Formula; Symmetry; System; Functional; Remark; Result
monoclinic CuFe3PtNi; Pm; -; BLYP; -; "density of states within about 0.2 eV of the Fermi energy 0.855 states/eV per atom; spin polarization P close to the Fermi level -57.36 %; maximum site-projected spin moment 2.638 Bohr magnetons"
Hf4TiW; Amm2; -; DFT (LDA); -; density of states within about 0.2 eV of the Fermi energy 1.288 states/eV per atom
tetragonal MoPd7; I4/mmm; -0.75% equibiaxial strain in (100); r2SCAN+SOC; -; density of states within about 0.2 eV of the Fermi energy 0.833 states/eV per atom
tetragonal InGa2Se4; P-42m; -; DFT (LDA); doubtful: it relaxed to a cell whose proportions differ from the given one's by over 8%; density of states within about 0.2 eV of the Fermi energy 0.362 states/eV per atom